DFT results

crystal & symmetry & case & functional & remark & result \\
\hline
rhombohedral Al$_5$As$_4$In$_2$P$_3$ & R3m, rhombohedral & Te$_\text{P}$ defect (next to 4 Al), on 1 of 9 sublattice sites & HSE & - & calculated widest gap near the Fermi level 1.749 eV; calculated gap between filled and empty levels 0.000 eV \\
B11 AgTi & P4/nmm, tetragonal & Mg$_\text{Ti}$ defect, on 1 of 16 sublattice sites & mBEEF & doubtful: it includes the strain energy of another functional's geometry & substitution energy 0.6 eV \\
monoclinic gold silver bismuth selenide (AuAgBiSe$_3$) & P2$_1$/m, monoclinic & (010) slab, 8.2 Å thick film & vdW-DF & - & calculated smallest direct gap 0.935 eV \\
NbSeTe & R3m & - & rVV10 & - & density of states within about 0.2 eV of the Fermi level 1.050 states/eV per atom; mean Fermi velocity 1.991 10⁵ m/s; shear modulus (Hill average) 22.74 GPa; Young's modulus (Hill average) 57.76 GPa; elastic constant C11 114.3 GPa; elastic constant C12 37.37 GPa \\
monoclinic yttrium cobalt oxide (YCo$_3$O$_6$) & C2/m, monoclinic & Ir$_\text{Co}$ defect (site 1 of 2), on 1 of 9 sublattice sites & r²SCAN & - & substitution energy 2.4 eV \\
Ta3Bi2S6 & P63/mcm & - & r²SCAN & - & lattice constant a 5.747 Å; lattice constant c 17.44 Å \\
In2Al4P5Sb & P3m1 & neutral P-on-In antisite (next to 4 P), 36-atom cell & r²SCAN+D4 & - & calculated gap between filled and empty levels 0.193 eV \\
monoclinic rhodium silver fluoride (RhAg$_2$F$_8$) & C2/m, monoclinic & (001) slab, 8.7 Å thick film & HSE & doubtful: it includes the strain energy of another functional's geometry & surface energy 0.0 J/m2 \\
monoclinic ordered Ga$_{0.625}$Al$_{0.375}$As$_{0.5}$Sb$_{0.5}$ & Cm, monoclinic & - & GGA-PBEsol & - & bulk modulus 60 GPa \\
layered lithium niobite & - & Re$_\text{Nb}$ defect, on 1 of 8 sublattice sites & vdW-DF-cx & - & net spin moment of the cell 1.978 μB; largest spin moment on one atom 0.664 μB \\
orthorhombic Al$_3$P$_2$Sb & Imm2, orthorhombic & Vac$_\text{P}^{×}$ defect, simulation box of 54 atoms & DSH & doubtful & net spin moment of the cell 1 μB \\
hexagonal yttrium palladium zinc germanide (Y$_3$PdZn$_3$Ge$_2$) & P$\bar{6}$2m, hexagonal & (10$\bar{1}$0) slab, 17.8 Å thick film & r²SCAN & - & density of states within about 0.2 eV of the Fermi level 0.403 states/eV per atom \\
monoclinic intermetallic Ca$_3$Mg$_7$Ag$_4$ & C2/m, monoclinic & Vac$_\text{Ca}^{×}$ defect (14-fold site), 42 atoms per supercell, pure elements as reference & r²SCAN & - & defect formation energy 1.9 eV \\
V2Pd2C & R-3m & (10-11) surface, 4.9 Å film & HSE12s & doubtful: it includes the strain energy of another functional's geometry & surface energy 1.9 J/m2 \\
monoclinic calcium yttrium selenide (CaY$_2$Se$_4$) & P2/m, monoclinic & I$_\text{Se}$ defect (5-fold site), on 1 of 16 sublattice sites & r²SCAN & - & lattice constant a 7.060 Å; lattice constant b 4.146 Å; lattice constant c 7.187 Å; mean distance from the doped site to its 5 nearest neighbours 3.189 Å; change in volume per atom 1.042 % \\
monoclinic ordered Zn$_{1.5}$Cd$_{0.5}$GePbAs$_4$ & C2, monoclinic & - & r²SCAN & - & energy of formation -0.1 eV/atom \\